Simulation summary

formula, symmetry, case, method, result
CdInAlO4, R3m, -, SevenNet-0 (machine-learned potential), atomic volume 12.7 A^3/atom
Mg4SnSiO8, #216, (001)-plane biaxial strain: -1.5%, PBE0@PBE, computed lowest direct band-gap energy E_dir 5.580 eV